Calculations on V_O with NH added, near the amorphous HfO2/amorphous In2O3 interface (a-In2O3 side of interface 1, d = 2.4 Å) with TASK (remark: one site in one model; the glass itself may hold the carrier; the passivant doesn't stay bonded at the defect; the defect moves or rebonds away from this site; includes a wider rearrangement of the stack; the same calculation in HSE06 missed its lab check) yield an ε(+6/+5) − E_VBM, a-In2O3 of 0.39 eV and an ε(+5/+3) − E_VBM, a-In2O3 of 0.64 eV.